First-principles data

Compound & System & Functional & Remark & r(F_ads–Si_surf) [Å] & Height above the topmost non-hydrogen atom of the adsorbate-free surface [Å] \\
\hline
hydrogen-passivated Si$_{0.5}$Ge$_{0.5}$(100)-2×1 surface (one H on each dimer atom) & F atom (bonded to Si of the surface) of reacted SF4 (split into F3S (on Ge) and F (on Si)), coverage 0.82 per nm² & r2SCAN+rVV10 & one random arrangement of the alloy; other products may be lower & 1.61 & 0.9 \\